First-principles data

crystal & symmetry & case & method & remark & result \\
\hline
gallium arsenide & F$\bar{4}$3m, No. 216 & interstitial Cu at the core of the 30° Shockley partial dislocation with As core atoms, Burgers vector 1/6⟨112⟩, line along ⟨110⟩, glide plane (111), core structure: glide set, with its core atoms paired along the line, one defect per 16.0 Å of line & HSE06 on r2SCAN geometries & the same calculation in r2SCAN missed its lab check in Si; includes the potential of a charged line, which depends on the cell & defect–dislocation interaction energy, attraction counted as positive, Fermi energy 0.12 eV above the valence band edge 0.04 eV; defect–dislocation interaction energy, attraction counted as positive, Fermi energy 0.93 eV above the valence band edge 1.63 eV \\
ruthenium & P6$_{3}$/mmc, No. 194 & Co_Ru at the prismatic ⟨a⟩ edge dislocation, b = 1/3⟨11-20⟩, line direction [0001], slip plane (1$\bar{1}$00), one defect per 8.5 Å of dislocation line & r2SCAN on PBEsol geometries & this method missed its lab check in other metals & defect–dislocation interaction energy, with attraction counted as positive 0.60 eV \\
germanium & Fd$\bar{3}$m, No. 227 & 30° Shockley partial dislocation with an Cl interstitial, Burgers vector 1/6⟨112⟩, line along ⟨110⟩, glide plane (111), core structure: glide set, with its core atoms paired along the line, one defect per 16.1 Å of line & dielectric-dependent r2SCAN hybrid on r2SCAN geometries & the same calculation in r2SCAN missed its lab check in Si; an electronic state is unsure & segregation energy from the bulk (charge state +1) to the dislocation core (charge state -1), Fermi level at mid-gap, sign chosen so that positive means attraction 2.29 eV \\
SiC & P63mc & B on Si's site at the C core of the basal 30° Shockley partial, 4H polytype, Burgers vector 1/3⟨1-100⟩, line along ⟨11-20⟩, glide plane (0001), core structure: glide set, with its core atoms paired along the line, one defect per 12.3 Å of line & HSE06 on r2SCAN geometries & the same calculation in r2SCAN missed its lab check in Si & defect–dislocation binding energy for q = -1, positive for attraction 0.26 eV; defect–dislocation binding energy for q = 0, positive for attraction 0.87 eV \\
nickel & Fm$\bar{3}$m, No. 225 & C interstitial at the 1/2⟨110⟩ edge dislocation, b = 1/2⟨110⟩, line direction ⟨112⟩, slip plane (111), defect spacing of 8.7 Å along the line & RPBE & the same calculation in r2SCAN missed its lab check & defect–dislocation interaction energy, with attraction counted as positive 0.44 eV \\
gallium nitride & P6$_{3}$mc, No. 186 & Ni_Ga at a c-type screw threading dislocation, b = [0001], line direction [0001], lowest-energy core found, one defect every 10.4 Å along the line & r2SCAN & this method missed its lab check in Si & defect–dislocation binding energy for q = 0, positive for attraction 2.51 eV; defect–dislocation binding energy for q = -1, positive for attraction 2.01 eV \\
cobalt & P6$_{3}$/mmc, No. 194 & Sn replacing Co at the 1/3⟨11-20⟩(0001) edge dislocation, b = 1/3⟨11-20⟩, ξ ∥ ⟨1-100⟩, gliding on (0001), periodic images of the defect 8.7 Å apart along the line & RPBE & the same calculation in r2SCAN missed its lab check in other metals & defect–dislocation interaction energy, with attraction counted as positive 0.60 eV \\
silicon & Fd$\bar{3}$m, No. 227 & Mg substituting for Si at the 30° Shockley partial, Burgers vector 1/6⟨112⟩, line along ⟨110⟩, glide plane (111), core structure: glide set, with its core atoms paired along the line, one defect per 15.4 Å of line & HSE06 on r2SCAN geometries & the same calculation in r2SCAN missed its lab check & defect–dislocation interaction energy, attraction counted as positive, Fermi energy 0.16 eV above the valence band edge 1.08 eV; defect–dislocation interaction energy, attraction counted as positive, Fermi energy 1.11 eV above the valence band edge 0.77 eV \\
AlN & P63mc & Al vacancy at the threading screw (c-type) dislocation, Burgers vector [0001], line along [0001], lowest core structure found, one defect per 10.0 Å of line & r2SCAN & this method missed its lab check in Si; the core shifts or is rebuilt, so it depends on the defects' spacing & segregation energy from the bulk (charge state -2) to the dislocation core (charge state +1), Fermi level at mid-gap, sign chosen so that positive means attraction 5.78 eV; defect–dislocation binding energy for q = +1, positive for attraction 9.38 eV; defect–dislocation binding energy for q = 0, positive for attraction 7.04 eV; defect–dislocation binding energy for q = -1, positive for attraction 6.58 eV; defect–dislocation binding energy for q = -2, positive for attraction 4.75 eV; defect–dislocation binding energy for q = -3, positive for attraction 3.95 eV \\
indium phosphide & F$\bar{4}$3m, No. 216 & beryllium on the indium sublattice at the P-core 30° Shockley partial dislocation, Burgers vector 1/6⟨112⟩, line along ⟨110⟩, glide plane (111), core structure: glide set, with its core atoms paired along the line, one defect per 16.7 Å of line & HSE06 on r2SCAN geometries & the same calculation in r2SCAN missed its lab check in Si; includes the potential of a charged line, which depends on the cell & defect–dislocation interaction energy, attraction counted as positive, Fermi energy 0.55 eV above the valence band edge 0.30 eV; defect–dislocation interaction energy, attraction counted as positive, Fermi energy 1.29 eV above the valence band edge 0.30 eV \\
copper & Fm$\bar{3}$m, No. 225 & Cu-site Cr impurity at the 60° dislocation (b = 1/2⟨110⟩), b = 1/2⟨110⟩, line direction ⟨110⟩, slip plane (111), defect spacing of 7.6 Å along the line & r2SCAN on PBEsol geometries & this method missed its lab check & defect–dislocation interaction energy, with attraction counted as positive 0.20 eV \\
gallium phosphide & F$\bar{4}$3m, No. 216 & substitutional Sn on the Ga site at the Ga core of a Lomer dislocation, Burgers vector 1/2⟨110⟩, line along ⟨110⟩, glide plane (001), core structure: 5/7 ring, one defect per 15.4 Å of line & HSE06 on r2SCAN geometries & the same calculation in r2SCAN missed its lab check in Si; includes the potential of a charged line, which depends on the cell; the crystal between the cell's cores is strongly sheared & defect–dislocation interaction energy, attraction counted as positive, Fermi energy 0.5 eV above the valence band edge 0.96 eV; defect–dislocation interaction energy, attraction counted as positive, Fermi energy 1.59 eV above the valence band edge 0.96 eV \\